DFT results

| Formula | Case | Functional | Remark | Result |
|---|---|---|---|---|
| 4H-carborundum | B incorporated on the C sublattice, lowest-energy structure taken separately for each charge | HSE06 | a charge isn't stable at this strain; not checked against measurements | E_form(ε_biax = +2%) − E_form(ε_biax = 0), (001) plane, q = +1, EF = EV -25 meV |
| low quartz (silicon dioxide) | Cu interstitial, lowest-energy structure taken separately for each charge | HSE06 | a doubtful state; it may have changed its form; not checked against measurements | E_form(ε_biax = +2%) − E_form(ε_biax = 0), (001) plane, q = -1, EF = EV -511 meV |